{"compound": "β-MoSi2", "space_group": "P6222", "system": "interstitial Ti", "method": "HSE06", "remark": "a lower state may be missing; a further charge may be stable; a charge may not be stable; this method missed its lab check", "highest stable defect charge state [e]": 2, "lowest charge state that is stable [e]": 0.00}
{"compound": "otherwise H-covered Si(001)-2×1, with one Sb atom in the nearest like top site that isn't bonded to the site", "system": "reaction SiH2Cl2(g) → SiH2Cl* + Cl* (dissociative adsorption) at the two atoms of one dimer (bare Si and bare Si), no H on Sb, 2.36 nm² cell", "method": "r²SCAN+rVV10", "remark": "not checked against measurements", "energy of adsorption before reaction, with negative values for bound states [eV]": -0.41, "E(product) − E(separated reactants) [eV]": -2.43}
{"compound": "transformation of H2O plus GeF(OH)2(OSiH3) into SiH3(OH) plus GeF(OH)3 under aqueous conditions", "system": "undissociated molecules at 1 mol/L in pure water, no explicit solvent", "method": "ωB97M-V/C-PCM//B3LYP-D4", "remark": "checked against only a few measurements", "ΔG at 25 °C [kJ mol⁻¹]": -1.2}
{"compound": "gaseous CO2", "system": "name: carbon dioxide", "method": "ωB97M-V//ωB97X-D3(BJ)", "O 2p character of the vertically ionized orbital [%]": 99, "RMS radius of the orbital vacated by vertical ionization [Å]": 1.4}
{"compound": "pre-reaction complex for Mo(CO)5 + Si(OH)(NH2)3 → MoH(OSi(NH2)3)(CO)5 in the gas phase", "system": "singlet; second reactant: a molecular model of a silanol on nitride; surface modeled: silicon nitride", "method": "ωB97X-D3(BJ)", "entropy minus the summed entropies of the isolated reactants, all at 1 bar and 298 K [J/(mol K)]": -179.8, "d(Mo–N) of the additional bond between the reactants [Å]": 2.35, "MBO of the extra Mo–N bond between the two reactants": 0.37, "net charge of the first reactant fragment from Hirshfeld population analysis [e]": -0.17}
{"compound": "the reaction CH4* → CH3* + H* on Ir(111) precovered with 7.8 CH3 per nm²", "system": "1.03 nm² cell", "method": "RPBE//rev-vdW-DF2", "remark": "not checked against measurements", "ΔE_rxn (species adsorbed separately) [eV]": 2.11}
{"compound": "an isolated pair of neutral Si and Te atoms", "system": "lowest electronic state found", "method": "scalar-relativistic r²SCAN", "energy of the highest occupied orbital at an internuclear distance of 0.6 Å [eV]": -3.48, "energy of the highest occupied orbital at an internuclear distance of 0.7 Å [eV]": -3.17, "energy of the highest occupied orbital at an internuclear distance of 0.8 Å [eV]": -3.06, "energy of the highest occupied orbital at an internuclear distance of 0.9 Å [eV]": -3.16, "energy of the highest occupied orbital at an internuclear distance of 1 Å [eV]": -3.33, "energy of the highest occupied orbital at an internuclear distance of 1.1 Å [eV]": -3.56}
{"compound": "clean Ru(0001) surface", "system": "reaction C6H13S* → C6H13* + S* at a full inhibitor layer of hexanethiol (bound by HexSH → C6H13S* + ½ H2; 5.7 per nm²), 1.57 nm² cell", "method": "transition-state theory on r²SCAN+rVV10", "remark": "this method missed its lab check on layers' densities and losses; the loss may only thin the layer; the product can fall back, so it assumes a further step that takes 1 s; the products may lie far above their lowest places", "log10 of net reaction events per site per second at 150 °C, disregarding competing reactions": -5.3, "log10 of net reaction events per site per second at 250 °C, disregarding competing reactions": -4.3, "log10 of net reaction events per site per second at 350 °C, disregarding competing reactions": -3.6, "log10 of net reaction events per site per second at 450 °C, disregarding competing reactions": -3.1}
{"compound": "one Cl-for-Al substitution 5.3 Å deep in Al3Ta(110) with Al termination", "method": "BEEF-vdW on rescaled rev-vdW-DF2 geometries", "remark": "the same calculation in rev-vdW-DF2 missed its lab check on pure metals", "incorporation energy of Cl in place of Al (Cl supplied by gaseous HCl minus ½ H2, displaced atom going to crystalline Al) [eV]": 4.00}
{"compound": "third transition state in the aqueous cleavage of the Si-C bond of Si(OSiH3)(OH)2-CH3 (a cluster model of a low-k organosilicate) by water", "system": "3 further explicit waters, in pure water, associative path; at this point: Si-C breaks and 2 H transfers", "method": "ωB97M-V/SMD//B3LYP-D4", "bond order (Wiberg) of the Si–C linkage to the departing fragment": 0.37, "charge of the central Si in Knizia's intrinsic atomic orbital scheme [e]": 1.83, "intrinsic atomic orbital (IAO) charge of the departing carbon [e]": -0.96}
{"compound": "Ta at the Σ11 (113)[1-10] symmetric tilt grain boundary in bcc Mo", "system": "one solute atom per 0.99 nm²", "method": "r2SCAN", "remark": "this method missed its lab check", "impurity segregation energy from substitutional solution in bulk molybdenum, energetically most favourable site (negative if bound) [eV]": -0.42}
{"compound": "non-crystalline InGaZnO4", "system": "O atom (neighbours Ga at 1.89 Å (which has 4 O), Ga at 1.92 Å (4 O), In at 2.20 Å (5 O), Zn at 2.20 Å (5 O); 2.54 Å from the defect) at an O vacancy (charge +2; the missing O was bonded to 3 In and 1 Ga; nearest metals Ga at 2.2 Å, In at 2.2 Å, In at 2.3 Å, In at 2.6 Å and Ga at 3.4 Å), 1 eV broadening, energy scale calibrated to ZnO's measured peak", "method": "r²SCAN with a full core hole", "remark": "not checked against measurements; a learned potential made the glass", "σ_peak (O K-edge absorption, 1st of 4 peaks) [Mb]": 1.15, "O K-edge absorption cross section at the 2nd of 4 peaks [Mb]": 0.85, "O K-edge NEXAFS cross section at the 3rd of 4 maxima [Mb]": 0.59, "O K-edge XAS peak cross-section (peak 4 of 4) [Mb]": 0.46}
{"compound": "formation of the HfF2⁺/Cl⁻ ion pair in electron collisions with free HfF2Cl molecules", "method": "B2GP-PLYP-D3(BJ)//ωB97X-D3(BJ)", "remark": "not checked against measurements", "thermochemical reaction threshold ΔE(0 K) [eV]": 9.27}
{"compound": "Si", "space_group": "Fd-3m", "system": "arsenic replacing silicon at the Shockley partial of 30° character, Burgers vector 1/6⟨112⟩, line along ⟨110⟩, glide plane (111), core structure: glide set, with its core atoms paired along the line, one defect per 15.4 Å of line", "method": "r2SCAN", "nearest-neighbor distance of As at the dislocation core, charge state +1 [Å]": 2.37, "Löwdin atomic charge of As at the dislocation core (defect charge state +1) [e]": 0.06, "distance of the lowest-energy site from the dislocation core centre, charge state +1 [Å]": 4.1, "Voronoi excess volume, before segregation, of its most favourable core site at charge +1 [%]": -5.0}
{"compound": "amorphous indium zinc oxide (1:3 In:Zn) with one O replaced by F", "system": "charge -1, as a fluoride ion, with two electrons trapped near it, with F bonded to Zn at 2.05 Å, Zn at 2.11 Å, In at 2.40 Å", "method": "r2SCAN", "remark": "a learned potential made the glass; in a larger cell the conduction band may take its electrons", "harmonic wavenumber of the highest localised defect vibration (host immobilised) [cm-1]": 317, "Bader charge on that F atom [e]": -0.81}
{"compound": "cation-codoped polar orthorhombic Hf0.5Zr0.5O2 containing Lu (12.5% of cation sites) and Nb (12.5% of cation sites)", "system": "stress-free, one quasi-random Hf12Zr12Lu4Nb4O64 cell, uniform polarization reversal with oxygen crossing the cation planes, through Pbcm", "method": "r2SCAN", "remark": "not checked against measurements", "ΔEsw (switching barrier) [meV per formula unit]": 145.9, "ΔE between final and initial polarization states, E_final − E_initial, with dopants kept on their original sites [meV per formula unit]": 0.3, "half of the polarisation reversal 2P_s along the c-axis [μC/cm²]": 68.4}